| Compound | Symmetry | Case | Functional | Remark | Result |
|---|---|---|---|---|---|
| tetragonal Li₈Cu | I4/mmm | -1% biaxial strain in the (100) plane | DFT-PBEsol | - | density of states within about 0.2 eV of the Fermi energy 0.460 states/eV per atom; strain energy 0.591 meV per atom; mean biaxial stress (tension positive) -0.327 GPa |
| HfNi4S4 | I-42m | +1% biaxial strain in the (110) plane, other dimensions held | DFT-r2SCAN | - | density of states within about 0.2 eV of the Fermi energy 0.870 states/eV per atom; strain energy 2.461 meV per atom; mean biaxial stress (tension positive) 2.275 GPa |
| orthorhombic GdCoPbSi₂ | Aem2 | - | DFT-PBEsol | - | density of states within about 0.2 eV of the Fermi energy 0.457 states/eV per atom; spin polarisation near the Fermi level -8.32 %; maximum spin magnetic moment on a single atom 6.913 Bohr magnetons |
| LaSc2ZnN | P4/mmm | - | LDA (VWN) | - | density of states within about 0.2 eV of the Fermi energy 0.863 states/eV per atom |
| Hf3Mo2C2N3 | R3m | at 2.5 GPa | r2SCAN+SOC | - | density of states within about 0.2 eV of the Fermi energy 0.349 states/eV per atom |
| rhombohedral Ti₃NiS₆ | R3̄ | +1.5% uniaxial strain along [1-100] | DFT-r2SCAN | - | density of states within about 0.2 eV of the Fermi energy 0.345 states/eV per atom; strain energy 1.580 meV per atom; uniaxial stress (tension positive) 2.164 GPa |
| tetragonal HfMnIr₂Co₂Ga₂ | P4̄m2 | - | mBEEF | - | density of states within about 0.2 eV of the Fermi energy 0.212 states/eV per atom; spin polarisation near the Fermi level 55.14 %; maximum spin magnetic moment on a single atom 3.292 Bohr magnetons |
| AlPd2Cu | P4/mmm | - | DFT-r2SCAN | - | density of states within about 0.2 eV of the Fermi energy 0.193 states/eV per atom; mean magnitude of the group velocity on the Fermi surface 6.971 10⁵ m/s; G_H 74.10 GPa; VRH Young's modulus 194.9 GPa; C11 257.0 GPa; C12 126.3 GPa |
| cubic CaWF₆ | Fm3̄m | - | WC | - | density of states within about 0.2 eV of the Fermi energy 1.843 states/eV per atom |
| rhombohedral Ta₂W₃Ti₂ | R3̄m | - | HISS | - | density of states within about 0.2 eV of the Fermi energy 0.845 states/eV per atom |
| tetragonal VCu | P4/mmm | on the lattice of VRh | DFT-HSE06 | - | density of states within about 0.2 eV of the Fermi energy 0.698 states/eV per atom; mean magnitude of the group velocity on the Fermi surface 5.308 10⁵ m/s |
| Zr2Ta2C3 | C2/m | +4.5% shear strain between [001] and [010] | TASK | - | density of states within about 0.2 eV of the Fermi energy 0.268 states/eV per atom |
| tetragonal V₇Rh | I4/mmm | -2% biaxial strain in the (001) plane | rMS-RPBEl | doubtful: the average over energy may be far from the value at the Fermi level itself, and can even change the other way | density of states within about 0.2 eV of the Fermi energy 0.872 states/eV per atom |
| rhombohedral YPd₄Cu₂Si | R3̄m | +1.5% biaxial strain in the (0001) plane, other dimensions held | WC | - | density of states within about 0.2 eV of the Fermi energy 0.473 states/eV per atom |
| CrCo | P4/mmm | - | DFT-r2SCAN | - | density of states within about 0.2 eV of the Fermi energy 0.690 states/eV per atom; mean magnitude of the group velocity on the Fermi surface 4.450 10⁵ m/s |
| tetragonal MnFeCo₃Pd₃ | P4mm | - | SCAN | - | density of states within about 0.2 eV of the Fermi energy 0.598 states/eV per atom; spin polarisation near the Fermi level -49.86 %; maximum spin magnetic moment on a single atom 3.651 Bohr magnetons |
| tetragonal BeAg₂SnSe₄ | I4̄2m | +2% biaxial strain in the (001) plane, other dimensions held | DFT-PBEsol | - | density of states within about 0.2 eV of the Fermi energy 0.121 states/eV per atom; strain energy 6.754 meV per atom; mean biaxial stress (tension positive) 2.202 GPa |
| cubic ScLi₄Sn | F4̄3m | - | WC | - | density of states within about 0.2 eV of the Fermi energy 0.843 states/eV per atom |
| orthorhombic K₂BaIrO₅ | Immm | - | SG4 | - | density of states within about 0.2 eV of the Fermi energy 0.712 states/eV per atom |
| Mg2Y3Al | P-3m1 | on the lattice of Mg2Y3In | MS2 | - | density of states within about 0.2 eV of the Fermi energy 0.835 states/eV per atom |
| rhombohedral ordered ScTe₀.₅S₀.₅ | R3m | +2% biaxial strain in the (10-10) plane | mTASK | doubtful: the k-mesh, or the interpolation on it, may be too coarse | density of states within about 0.2 eV of the Fermi energy 0.197 states/eV per atom; mean magnitude of the group velocity on the Fermi surface 2.843 10⁵ m/s |
| monoclinic PtTaS₂Se₂ | C2/m | on the lattice of HfTaS2Se2 | rev-vdW-DF2 | - | density of states within about 0.2 eV of the Fermi energy 0.624 states/eV per atom |
| tetragonal Mn₄Fe₂PbSi | P4̄m2 | - | DFT-PBEsol | doubtful | density of states within about 0.2 eV of the Fermi energy 0.639 states/eV per atom; spin polarisation near the Fermi level 69.72 %; maximum spin magnetic moment on a single atom 2.940 Bohr magnetons |
| orthorhombic Sc₄NbP₅ | Immm | - | DFT-r2SCAN | - | density of states within about 0.2 eV of the Fermi energy 0.252 states/eV per atom |
| Co3Cu3Sn2 | Pmmm | -2% uniaxial strain along [010] | DFT-PBEsol | - | density of states within about 0.2 eV of the Fermi energy 0.914 states/eV per atom; spin polarisation near the Fermi level -43.05 %; maximum spin magnetic moment on a single atom 0.698 Bohr magnetons; strain energy 1.420 meV per atom; uniaxial stress (tension positive) -1.948 GPa |
| tetragonal CdSnTe₂ | P4/mmm | - | SCAN | - | density of states within about 0.2 eV of the Fermi energy 0.211 states/eV per atom; mean magnitude of the group velocity on the Fermi surface 6.620 10⁵ m/s |
| Hf3Mn2Ag | P4/mmm | - | vdW-DF2 | - | density of states within about 0.2 eV of the Fermi energy 0.694 states/eV per atom |
| orthorhombic CaIrPb₂ | Cmcm | - | r2SCAN+rVV10 | - | density of states within about 0.2 eV of the Fermi energy 0.472 states/eV per atom |
| cubic Mg₇Sn | Fm3̄m | +1% biaxial strain in the (001) plane | DFT-PBEsol | - | density of states within about 0.2 eV of the Fermi energy 0.395 states/eV per atom; strain energy 1.030 meV per atom; mean biaxial stress (tension positive) 0.649 GPa |
| MgYAu2 | P63/mmc | - | DFT-PBEsol | - | density of states within about 0.2 eV of the Fermi energy 0.621 states/eV per atom; G_H 34.93 GPa; VRH Young's modulus 93.50 GPa; C11 140.6 GPa; C12 76.79 GPa; C13 66.59 GPa |
| tetragonal CoNi₅ | P4/mmm | - | DFT-PBEsol | - | density of states within about 0.2 eV of the Fermi energy 1.372 states/eV per atom; spin polarisation near the Fermi level -75.61 %; G_H 115.7 GPa; VRH Young's modulus 298.0 GPa; C11 428.1 GPa; C12 94.46 GPa |
| VRu4Ge3 | I4/mmm | - | DFT-PBEsol | - | density of states within about 0.2 eV of the Fermi energy 0.499 states/eV per atom; spin polarisation near the Fermi level 73.09 %; maximum spin magnetic moment on a single atom 0.776 Bohr magnetons; spin-orbit-induced magnetic anisotropy energy (positive for an easy axis) 0.001 meV per atom; E_MCA/V (easy axis positive) 0.017 MJ/m³; orbital moment of the most magnetic element -0.001 Bohr magnetons |